DFT results

compound, system, method, remark, result
SiHCl₃ adsorbed on Ru/Si-terminated CsCl-type RuSi(110) precovered with 12.3 O per nm², A = 0.97 nm², rev-vdW-DF2, this method missed its lab check on clean surfaces; the surface itself rearranges; the layer rearranges into a lower form than its reference; the layer has a lower arrangement that the search missed; the search may have missed a lower arrangement of the layer; may include a further rebuilding of the surface, chemisorption or physisorption energy (negative if bound) -0.43 eV
"(CH₃)₂NNH₂* on F-precovered Mo(110), 10.7 F nm⁻²", A = 1.12 nm², optB88-vdW//rev-vdW-DF2, "the same calculation in rev-vdW-DF2 missed its lab check on clean surfaces; the layer rearranges into a higher form than its reference, and a lower one may exist; the layer has a lower arrangement that the search missed", "chemisorption or physisorption energy (negative if bound) -2.13 eV; E_ads − E_ads(clean surface), positive if weaker -0.33 eV"
CF₂ adsorbed on bare 4H-SiC(112̄0), "non-dissociative adsorption, θ = 0.93 nm⁻²", HSE06-D3//r2SCAN+rVV10, "the same calculation in r2SCAN+rVV10 missed its lab check; at best metastable, as a reacted form is lower in r2SCAN+rVV10", "E_slab+ads − E_slab − E_ads,free -3.06 eV"
CH₃CH(CH₃)NH₂ on Al-terminated NiAl(100), -, RPBE//rev-vdW-DF2, the same calculation in rev-vdW-DF2 missed its lab check, chemisorption or physisorption energy (negative if bound) -0.82 eV; E_f [CH₄(g)/NH₃(g)/H₂(g) reference] 1.74 eV
HBr adsorbed on α-quartz SiO2(0001) with 9.7 F per nm², "coverage 0.70 per nm², intact", HSE06-D3//r2SCAN+rVV10, not checked against measurements, "E_slab+ads − E_slab − E_ads,free -0.20 eV"
"acetylacetone (enol) adsorbed on AlN(10-10), with one OH on each top Al and one H on each top N", "non-dissociative adsorption, θ = 1.08 nm⁻²", HSE06-D3//r2SCAN+rVV10, "not checked against measurements; the surface is metastable, as it has a lower form", "E_slab+ads − E_slab − E_ads,free -0.66 eV"
MoBr₃(ads) on hex. MoSi₂(101̄1) (Si-term.), -, rev-vdW-DF2, "this method missed its lab check; the surface itself rearranges; some starts fell apart, so it may be short-lived", "chemisorption or physisorption energy (negative if bound) -4.08 eV; formation energy with Mo(s), HBr(g) and H₂(g) as reference states -3.20 eV"
"F(ads) on Al₃Ta(110) (Al termination, I precoverage 2.9 nm⁻²)", A = 1.4 nm², rev-vdW-DF2, this method missed its lab check on clean surfaces, "chemisorption or physisorption energy (negative if bound) -5.42 eV; E_ads − E_ads(clean surface), positive if weaker 0.17 eV"